Simulation summary

1. monoclinic (P21/c) ZrO2 with Er on 6.25% of the cation sites and compensating vacancies on 1.56% of the O sites, clamped to the polar phase's (001) plane at -2% biaxial strain, in its own lowest orientation, one quasi-random Zr30Er2O63 cell: HSE06 on r²SCAN+rVV10 geometries (remark: not checked against measurements) energy relative to the polar Pca21 film -36.4 meV per formula unit
2. reaction intermediate along the gas-phase insertion pathway from NbF5 and SiHCl to Nb(SiHClF)F4, S = 0, old bonds retained and new bonds formed, not on the reaction path: ωB97X-D3(BJ) Nb-F distance (bond that the reaction breaks) 2.17 Å, Nb-F Mayer bond order (bond that the reaction breaks) 0.31, Nb-Si distance (bond that the reaction forms) 3.05 Å, Nb-Si Mayer bond order (bond that the reaction forms) 0.25, Si-F distance (bond that the reaction forms) 1.77 Å, Si-F Mayer bond order (bond that the reaction forms) 0.67